C₁₆H₂₂La₂O₁₄P₄ [P-1]
functional: DFT-HSE06
theoretical least direct gap: 4.92 eV
theoretical band gap with spin-orbit coupling: 4.92 eV

CsClO4 [Pnma]
functional: DFT-HSE06
theoretical least direct gap: 7.76 eV
theoretical band gap with spin-orbit coupling: 7.74 eV